compound, symmetry, case, method, remark, result, lab value
ScNb2VB4(010) slab, "Amm2, no. 38", t_film = 6.6 Å, r²SCAN, -, surface energy 3.30 J/m2, -
Sc3Al2N5, "Immm, no. 71", -, GGA-PBE, doubtful, electron effective mass 0.37 m_e, -
W3Se5S, -, "Sb substituting for Se (site 2 of 3) in a sheet, 1 in 20", BLYP, -, calculated widest gap near the Fermi level 1.504 eV; calculated gap between filled and empty levels 0.000 eV, -
GaAl3As4, "P2/m, no. 10", "neutral point defect Al_Ga, calculated in a cell of 32 atoms", WC, -, density of states within about 0.4 eV of the Fermi level 0.302 states/eV per atom, -
caesium nickel chloride (CsNiCl3), "P6_3/mmc, no. 194", "point defect Cu_Ni, doped with 12.5% copper", GGA-PBEsol, -, lattice constant a 7.100 Å; lattice constant c 5.862 Å; mean distance from the doped site to its 6 nearest neighbours 2.426 Å; change in volume per atom 0.437 %, -
MgCd2Te3, "Imm2, no. 44", -, GGA-PBEsol, -, calculated widest gap near the Fermi level 1.190 eV; calculated gap between filled and empty levels 1.190 eV, -
TiPtSi2, "Pmn2_1, no. 31", -, PET-OMAD-S (machine-learned potential), -, volume 14.1 Å³/atom, -
W2MoGe2Si4, "Cm, no. 8", "neutral point defect Mo_Ge (next to 3 Ge, 3 Mo, 2 Si and 2 W), calculated in a cell of 27 atoms", r2SCAN+SOC, -, density of states within about 0.4 eV of the Fermi level 0.276 states/eV per atom, -
Hf2ZrTiO8, "P-42m, no. 111", "point defect Ta_Zr, 1 out of 4", GGA-PBEsol, -, net spin moment of the cell 1 μB; largest spin moment on one atom 0.218 μB, -
o-hafnium dioxide(100) slab, "Pca2_1, no. 29", t_film = 7.8 Å, GGA-PBE, -, electron affinity 2.90 eV, HfO2 (phase not stated): electron affinity = 2.5 eV
Cd2SnO4, Pbam, "(010) surface, 10.0 Å film", PBE+D3(BJ), -, electron affinity 5.16 eV, -
In5P3Sb2(11-20) slab, "R3m, no. 160", t_film = 4.3 Å, GGA-PBE, doubtful: it includes the strain energy of another functional's geometry, surface energy 0.32 J/m2, -
InGaAlN3, Cm, "(010) surface, 8.1 Å film", GGA-PBEsol, -, electron affinity 4.33 eV, -
Si3C2Ge, "P3m1, no. 156", -, MACE-MPA-0 (machine-learned potential), without LO-TO splitting, highest zone-center phonon 781 cm-1, -
TiWGe2Si2(100) slab, "C2, no. 5", t_film = 4.2 Å, MACE-MPA-0 (machine-learned potential), -, surface energy 1.41 J/m2, -
alpha-lead difluoride(010) slab, "Pnma, no. 62", t_film = 5.8 Å, HSE06@PBE, -, electron affinity 1.47 eV, -
In6AlGaN8, "Cm, no. 8", -, SevenNet-l3i5 (machine-learned potential), -, formation energy -0.18 eV/atom, -
Te5Se3, "I4/mmm, no. 139", -, PET-OMAD-S (machine-learned potential), -, volume 27.4 Å³/atom, -
BeCd4Se2Te3, Cm, "(010) surface, 6.5 Å film", MACE-MPA-0 (machine-learned potential), -, surface energy 0.21 J/m2, -
TeSe, "P2, no. 3", -, HSE, -, calculated widest gap near the Fermi level 0.695 eV; calculated gap between filled and empty levels 0.695 eV, "Se0.5Te0.5 (alloy, P3121): optical gap = 0.75 eV (approximate, nominal composition, optical absorption)"
ScBiSb2Te6, -, "neutral point defect Bi_Te (site 5 of 6) in a sheet, calculated in a cell of 20 atoms", r²SCAN, "doubtful: the moment doesn't fit the electron count, so bands are partly filled on this k-mesh", net spin moment of the cell 0.778 μB; largest spin moment on one atom 0.083 μB, -
B2 NiAl, Pm-3m, "Zn substituting for Al, 1 in 16", GGA-PBE, -, density of states within about 0.4 eV of the Fermi level 0.450 states/eV per atom, -
CuZn2ScS4, "I-42m, no. 121", -, GGA-PBE, -, calculated band gap 1.58 eV, -
SnPb3Se4, "Pm-3m, no. 221", -, GGA-PBEsol, -, bulk modulus 55 GPa, -